DFT results

Compound	Symmetry	Method	Remark	Result
Li3VTe4	P-43m	DFT-PBEsol	-	hole mass (harmonic mean over directions) 1.057 m_e; elastic constant C11 18.67 GPa; elastic constant C12 2.32 GPa; elastic constant C44 -0.05 GPa
RbScTe2	R-3m	DFT-PBEsol	-	hole mass (harmonic mean over directions) 0.267 m_e; shear modulus (Hill average) 19.29 GPa; Young's modulus (Hill average) 48.38 GPa; elastic constant C11 59.10 GPa; elastic constant C12 17.16 GPa
Al7P4As3	R3m	DFT-PBEsol	-	hole mass (harmonic mean over directions) 0.306 m_e; shear modulus (Hill average) 43.01 GPa; Young's modulus (Hill average) 109.5 GPa; elastic constant C11 146.2 GPa; elastic constant C12 51.97 GPa
SrZrV2O8	P-3m1	r²SCAN+D3(BJ)	doubtful	hole mass (harmonic mean over directions) 2.006 m_e
InGaV2O8	C2/m	r²SCAN+D3(BJ)-ATM	doubtful	hole mass (harmonic mean over directions) 1.898 m_e
Sn3H12GaN	R3m	r²SCAN+D3(BJ)	-	hole mass (harmonic mean over directions) 1.387 m_e
Ca2CdZnTe4	I-4	DFT-r2SCAN	-	hole mass (harmonic mean over directions) 0.869 m_e
NaAlHfO4	I-4	DFT-r2SCAN	doubtful	hole mass (harmonic mean over directions) 3.870 m_e
Cs2K2OAt2	I4/mmm	DFT-PBEsol	doubtful	hole mass (harmonic mean over directions) 2.099 m_e
ZrTeS4	P2/m	r²SCAN+D3(BJ)	-	hole mass (harmonic mean over directions) 0.215 m_e
Cd2Pb2SSe3	P3m1	DFT (LDA)	-	hole mass (harmonic mean over directions) 0.602 m_e
Cu2ZrS3	C2/m	DFT-r2SCAN	doubtful	hole mass (harmonic mean over directions) 1.078 m_e